First-principles data

## Hf2TaPt6 (space group Cmcm), (110) surface
r²SCAN results
work function: 4.3 eV

## ReTi2Zr6 (space group C2/m), (203) face
r²SCAN results
work function: 3.5 eV

## Sc12C5S7 (space group P2/m), (131) surface
r²SCAN results
work function: 3.2 eV

## WOs (space group Pmma), (100) surface
r²SCAN results
work function: 4.9 eV

## Zr2N (space group P42/mnm), (110) face
r²SCAN results
work function: 3.3 eV

## LiAl6Si (space group R-3m), (20-25) surface
r²SCAN+rVV10 results
work function: 4.0 eV

## Sc3As2Se (space group Immm), (103) surface
r²SCAN results
work function: 3.4 eV

## CaAl3 (space group P63/mmc), (11-24) surface
r²SCAN results
work function: 3.6 eV

## CoNi (space group I41/amd), (111) surface
r²SCAN results
work function: 4.5 eV

## orthorhombic SnTi3, (221) face
r²SCAN results
work function: 4.1 eV

## Ni2RhIr2 (space group Immm), (017) surface
r²SCAN results
work function: 4.9 eV

## ScTiB4 (space group Pmmm), (101) surface
r²SCAN results
work function: 3.9 eV